Formula; Theory; Remark; 0 K thermochemical limit for the reaction [eV]
gas-phase dissociative electron attachment e⁻ + Hf(NMe2)3(OMe) → Hf(NMe2)3⁻ + OCH3; B2GP-PLYP-D3(BJ)//ωB97X-D3(BJ); not checked against measurements; 5.15